Computed values

crystal & space group & system & method & mean binding energy E$_{b}$ of the Na atoms [eV] & average voltage for complete sodium deintercalation [V] & relative volume increase over the lattice with all sodium extracted [%] & energy above the convex hull of competing phases for the host emptied of all sodium [meV atom⁻¹] & energy above hull after full Na removal [meV atom⁻¹] \\
\hline
Na$_{4}$Cu$_{2}$NiF$_{10}$ & P2$_{1}$ & element: Na & r2SCAN meta-GGA & 5.39 & 5.39 & 36.1 & 53 & 53 \\